Simulation summary

- SrTi3Au5 in P21/m: r2SCAN theoretical density 11.15 g/cm³, formation energy with respect to competing phases 64 meV atom⁻¹, atomization energy per atom 4.18 eV atom⁻¹, DOS at E_F 0.61 per eV per atom
- Zn2NCl(011) in Pna2_1: r2SCAN surface energy γ 0.73 J m⁻²
- Nb3N2 in Immm: r2SCAN volume per atom 12.4 Å3/atom
- Ga4Pd7Co in Pm, double counting: fixed, bands: pbesol, kelvin: 600: PBEsol+DMFT at 600 K with a fixed double counting smaller of the magnetic-ion shares of the valence and conduction band edge states in DMFT, taken as 0 when no gap exists or a wide band sets it 0.00 %